Calculated properties

At the PET-OMat-S (machine-learned potential) level, ZrNbAs2 (P-6m2) shows an incompressibility of 128 GPa.

According to PET-OMat-S (machine-learned potential), AsGaIn₃Sb₃ (#6) has a volume of 33.2 Å3/atom.